First-principles data

formula & symmetry & case & functional & remark & CBM depth below vacuum [eV] & measured \\
\hline
SnTa2O6 & C2/m & (010) surface plane, 7.7 Å film & r2SCAN & - & 2.87 & - \\
IrCuO4 & I41md & (110) surface, 4.4 Å film & HISS & doubtful & 8.19 & - \\
Sn2HfS3Se3 & - & sheet & HSE06 & - & 5.31 & - \\
ZnSe & R3m & (11-20) surface, 8.0 Å film & r2SCAN & - & 3.47 & ZnSe (F-43m): electron affinity = 4.09 eV (approximate value) \\
LiTbSe2 & R-3m & (11-20) surface, 8.1 Å film & PBEsol & - & 4.26 & - \\
double perovskite WNiCa2O6 & - & (010) surface plane, 8.3 Å film & HSE06 & - & 3.16 & - \\
RbNaHg2Br6 & R-3 & (11-20) surface, 3.6 Å film & PBEsol & doubtful: the cells may differ in a second way, such as a distortion that only some of them made, so their differences needn't come from the stated change & 3.53 & - \\
AuSnInSe3 & Cmcm & (010) surface, 13.9 Å film & HSE06 & - & 3.77 & - \\
OsSc4Cl4 & C2/c & (110) surface plane, 15.9 Å film & PBEsol & - & 2.85 & - \\
BaZn2Sb2 & P-3m1 & (11-20) surface, 9.1 Å film & PBEsol & - & 2.94 & - \\
In3GaSe3S & Pm & sheet, 1 layer & r²SCAN+D3(BJ) & doubtful & 4.08 & - \\
VPO5 & - & neutral vanadium on the phosphorus site in a sheet, 28-atom cell & HSE06 & - & 5.52 & - \\